DFT results

the reaction Ir(hfac)(CO)2(g) + Zn(C2H5)2(g) → Ir(s) + Zn(C2H5)(hfac)(g) + C2H4(g) + 2 CO(g) + 1/2 H2(g), hfac: hexafluoroacetylacetonate by r2SCAN+rVV10//rev-vdW-DF2 (remark: this method missed its lab check, putting depositions too far uphill) => electronic reaction energy 1.29 eV, reaction free energy with each gas at 1 bar (200 °C) -0.68 eV, reaction free energy with each gas at 1 bar (300 °C) -1.04 eV, reaction free energy with each gas at 1 bar (400 °C) -1.39 eV
reaction Rh(MeCp)(chd)(g) + 12 HCOOH(g) → Rh(s) + C6H6(g) + 18 CO(g) + 21/2 H2(g) + 6 H2O(g), chd: 1,3-cyclohexadiene by r2SCAN+rVV10//rev-vdW-DF2 (remark: this method missed its lab check, putting depositions too far uphill) => electronic reaction energy 20.82 eV, reaction free energy with each gas at 1 bar (200 °C) 2.45 eV, reaction free energy with each gas at 1 bar (300 °C) -0.72 eV, reaction free energy with each gas at 1 bar (400 °C) -3.89 eV
reaction MoOCl4(g) + 3 SiH4(g) → MoSi2(s) + SiCl4(g) + 5 H2(g) + H2O(g) by rev-vdW-DF2 (remark: this method missed its lab check, putting depositions too far uphill) => electronic reaction energy -4.17 eV, reaction free energy with each gas at 1 bar (200 °C) -5.53 eV, reaction free energy with each gas at 1 bar (300 °C) -5.82 eV, reaction free energy with each gas at 1 bar (400 °C) -6.11 eV
reaction of one gaseous Pt(CH3)2(CO)2 with one gaseous H2 to give solid platinum plus 2 gaseous CO and 2 gaseous CH4 by optB88-vdW//rev-vdW-DF2 (remark: this method missed its lab check, putting depositions too far uphill) => electronic reaction energy -0.80 eV, reaction free energy with each gas at 1 bar (200 °C) -1.95 eV, reaction free energy with each gas at 1 bar (300 °C) -2.19 eV, reaction free energy with each gas at 1 bar (400 °C) -2.43 eV